Calculated properties

Ti5Se6Te4 [P-3m1] by rVV10 => theoretical band gap E_g 0.00 eV
SnY2C [#194], -3.6% uniaxial strain along [11-20], other dimensions held by HSE06 => theoretical band gap E_g 0.00 eV
CaAgTeF [P4/nmm], -0.5% uniaxial strain along [001] by DD-r2SCANH => theoretical band gap E_g 2.57 eV
LiGeBiSe3 [#156], P3m1 order with 50% unlike pairs by PBEsol => theoretical band gap E_g 0.91 eV
C14H16Cl2N2O6 [#2], -2.4% biaxial strain in the (100) plane by HSE06+D3(BJ) => theoretical band gap E_g 2.48 eV
Pb2ZnWO6 [I4/m], at 12 GPa by HSE06 => theoretical band gap E_g 3.28 eV
HfTiVSe6 [P3m1] by r2SCAN+D3(BJ) => theoretical band gap E_g 0.00 eV
Cu3Nb5 [#123], on the lattice of Zr5Cu3 by r2SCAN => theoretical band gap E_g 0.00 eV
NaScAg2Cl6 [R3] by WC => theoretical band gap E_g 2.80 eV
SnTaS2Se2 [#164] by vdW-DF => theoretical band gap E_g 0.00 eV
TiCo6Si4 [#187], at 8 GPa by HSE06 => theoretical band gap E_g 0.00 eV
C22H32O4 [#2] by SCAN+rVV10 => theoretical band gap E_g 3.08 eV
Pd3PtZr2Si4 [#115] by vdW-DF2 => theoretical band gap E_g 0.00 eV
Zr3Se2 [#139], at 4.5 GPa by HSE06+D3(BJ) => theoretical band gap E_g 0.00 eV
Ga3Sn5 [Pmmm] by r2SCAN+rVV10 => theoretical band gap E_g 0.00 eV
C16H8F6O6S2 [#2] by rVV10 => theoretical band gap E_g 1.81 eV
SbAsTe3 [P21/m] by PBEsol => theoretical band gap E_g 0.18 eV
Pt7Fe2 [#162] by r2SCAN => theoretical band gap E_g 0.00 eV
Pd9FeMn2 [#164], on the lattice of Mn2FeNi9 by PBEsol => theoretical band gap E_g 0.00 eV
GaY2Sc2N5 [#166] by GW (G0W0 from HSE06) => theoretical band gap E_g 1.16 eV
Ga2B3NSb4 [#160] by r2SCAN-L => theoretical band gap E_g 0.00 eV
LiCu2Au [#119], +0.8% biaxial strain in the (110) plane by LAK => theoretical band gap E_g 0.00 eV
PbIn2Se2Te2 [I-4m2] by r2SCAN => theoretical band gap E_g 0.00 eV
Al3Co2 [#194], at 6 GPa by PBEsol+DMFT => theoretical band gap E_g 0.00 eV